Q: What does LAK ΔSCF on r²SCAN geometries give for an O atom (neighbours In at 2.12 Å (which has 6 O), In at 2.15 Å (3 O), In at 2.19 Å (6 O); 3.67 Å from the defect) at an O vacancy (charge 0; the missing O was bonded to 4 In; nearest metals In at 1.8 Å, In at 2.1 Å, In at 2.3 Å, In at 2.7 Å and Ga at 3.7 Å) in amorphous indium gallium oxide with an atomic In:Ga ratio of 2:1 (remark: not checked against measurements; a learned potential made the glass)?
A: The ΔE_B(O 1s) with respect to the pristine-film O average is -0.40 eV.

Task: estimate the r²SCAN ΔSCF result for an O atom (of a hydroxyl; neighbours Zn at 1.91 Å (which has 4 O), In at 2.18 Å (6 O); H at 0.973 Å; 0.97 Å from the defect) at interstitial H (charge +1; as a hydroxyl; nearest metals Zn at 2.4 Å, Ga at 2.6 Å, In at 2.7 Å, Ga at 2.9 Å and Ga at 3.3 Å) in amorphous In-Ga-Zn-O (In:Ga:Zn = 1:4:1) (remark: a learned potential made the glass; without the cell's charged background, about 0.2 eV higher per unit of positive charge).
Answer: ΔE_B(O 1s) with respect to the pristine-film O average 0.77 eV

Task: estimate the r²SCAN ΔSCF result for an O atom (of a hydroxyl; neighbours Ga at 1.91 Å (which has 4 O), Zn at 1.98 Å (4 O), Zn at 2.24 Å (5 O); H at 1.005 Å; 1.01 Å from the defect) at an O vacancy holding two H (charge +2; as one H on metal and a hydroxyl; the missing O was bonded to 3 Ga; nearest metals Ga at 1.8 Å, Ga at 1.8 Å, Ga at 2.5 Å, Ga at 3.3 Å and Ga at 3.4 Å) in amorphous gallium zinc oxide with an atomic Ga:Zn ratio of 5:1 (remark: a learned potential made the glass; without the cell's charged background, about 0.2 eV higher per unit of positive charge).
Answer: ΔE_B(O 1s) with respect to the pristine-film O average 1.31 eV

Task: estimate the r²SCAN ΔSCF on HSE06 geometries result for an O atom (bonded to 1 H at 0.98 Å and 2 Ge at 1.89 to 2.04 Å; bonded to the added H; 0.5 Å into the amorphous GeO2 from the interface) at interstitial H (charge +1; 0.1 Å into the amorphous GeO2 from the interface) in a stack of GeO2 layer on the (001) surface of germanium (remark: atoms' shifts narrowly missed their lab check; one small model of the interface).
Answer: O 1s binding energy shift relative to the average inside the defect-free amorphous GeO2 1.65 eV

Task: estimate the HSE06 ΔSCF on r²SCAN+rVV10 geometries result for an O atom (in C4H11O3Si; bonded to C and Si, and to Hf of the surface; one of 2 alike) of the adsorbed product of the step O-Si(OEt)3* + H2O → O-Si(OH)(OEt)2* + EtOH (earlier: Si(OEt)4 binds at O-H and loses OEt as EtOH) on hydroxylated monoclinic HfO2(-111), with 2.3 terminal OH and 2.3 bridging OH per nm² (coverage 0.76 per nm²) (remark: not checked against measurements; the product may have lower forms).
Answer: O 1s core-level shift (CLS) referenced to O bonded to C and Si in gas-phase tetraethoxysilane -0.30 eV

Q: What does LAK ΔSCF on r²SCAN geometries give for an O atom (neighbours Ga at 1.86 Å (which has 4 O), Ga at 1.91 Å (4 O), Ga at 1.94 Å (4 O); 2.72 Å from the defect) at an O vacancy with one H 3.0 Å away (charge -1; as H on metal; the missing O was bonded to 3 Ga; the metals nearest to the vacant site are Ga at 1.4 Å, Ga at 1.7 Å, Ga at 2.2 Å, Ga at 3.5 Å and Ga at 3.5 Å) in amorphous indium gallium oxide with an atomic In:Ga ratio of 1:5 (remark: not checked against measurements; a learned potential made the glass; metals trap two of the electrons, and in HSE06 such forms are almost never as stable as charge +1; includes a lasting rearrangement of the glass; without the cell's charged background, about 0.2 eV higher per unit of positive charge)?
A: The ΔE_B(O 1s) with respect to the pristine-film O average is 0.98 eV.

Q: What does r²SCAN ΔSCF on HSE06 geometries give for an O atom (bonded to 3 Si at 1.74 to 1.81 Å; 4.7 Å from the defect's centre; 5.6 Å into the amorphous SiO2 from the interface at the C face (000-1) of 4H-SiC) at an O vacancy (charge +2; 2.5 Å into the amorphous SiO2 from the interface at the C face (000-1) of 4H-SiC) in a stack of SiO2/4H-SiC (polar faces) (remark: atoms' shifts narrowly missed their lab check; one small model of the interface; atoms move off their sites; not converged with the cell's size)?
A: The O 1s binding energy shift relative to the average inside the defect-free amorphous SiO2 is 2.94 eV.

Q: What does LAK ΔSCF on r²SCAN geometries give for an O atom (neighbours Ga at 1.86 Å (which has 4 O), In at 2.06 Å (6 O), In at 2.17 Å (6 O); 3.73 Å from the defect) at an O vacancy with one H 4.1 Å away (charge -1; as H on metal; the missing O was bonded to 3 In and 1 Ga; the metals nearest to the vacant site are In at 1.6 Å, In at 1.7 Å, In at 2.5 Å, In at 3.3 Å and In at 3.4 Å) in amorphous In-Ga-Zn-O (In:Ga:Zn = 4:1:1) (remark: not checked against measurements; a learned potential made the glass; it may ionize in a larger cell; metals trap two of the electrons, and in HSE06 such forms are almost never as stable as charge +1; without the cell's charged background, about 0.2 eV higher per unit of positive charge)?
A: The ΔE_B(O 1s) with respect to the pristine-film O average is -0.43 eV.

Q: What does all-electron r²SCAN ΔSCF on r²SCAN+rVV10 geometries give for an O atom (bonded to C) of gaseous isocyanic acid (HNCO) (isolated molecule)?
A: The O 1s binding energy shift relative to O bonded to 2 H in gas-phase H2O is 0.40 eV.

Q: What does r²SCAN ΔSCF on HSE06 geometries give for an O atom (bonded to 3 Si at 1.76 to 1.78 Å; 4.3 Å from the defect's centre; 3.0 Å into the amorphous SiO2 from the interface) at an O vacancy (charge +2; 4.8 Å into the amorphous SiO2 from the interface) in a stack of amorphous Al2O3/amorphous SiO2 heterostructure (remark: atoms' shifts narrowly missed their lab check; one small model of the interface; atoms move off their sites)?
A: The O 1s BE shift vs. the same atom without the defect is 2.65 eV.

Q: What does r²SCAN ΔSCF give for an O atom (bonded to 1 B at 1.35 Å, 1 Zr at 1.97 Å and 1 Ti at 2.13 Å; bonded to the added B; 1.7 Å into the monoclinic ZrO2(010) from the electrode's outer plane) at interstitial B (1.2 Å outside the electrode's outer plane) in a stack of m-phase ZrO2(010) film between TiN(001) contacts with 5.5 added oxygen atoms per square nanometer (remark: atoms' shifts narrowly missed their lab check; one small model of the interface; includes a wider rearrangement of the stack; the shift's zero is unsure by a few tenths of an eV)?
A: The oxygen 1s core-electron binding energy relative to its average between 3 and 5.5 Å from the metal in defect-free monoclinic ZrO2(010) is 1.16 eV.

Task: estimate the HSE06 ΔSCF on r²SCAN+rVV10 geometries result for an O atom (in C8H21HfN2O2; bonded to H and C; accepting 2 H bonds from O, donating an H bond to O) of the adsorbed product of the step O-Hf(NEtMe)3* + glycol → O-Hf(NEtMe)2(OCH2CH2OH)* + HNEtMe (earlier: Hf(NEtMe)4 binds at O-H and loses NEtMe as HNEtMe) on α-cristobalite SiO2 (101) with silanol number α_OH = 4.9 nm⁻² (single silanols) (coverage 0.61 per nm²) (remark: not checked against measurements; the product may have lower forms).
Answer: core-level O 1s binding-energy shift (relative to O bonded to H and C in gaseous glycol, a mean over 2 such atoms) 0.20 eV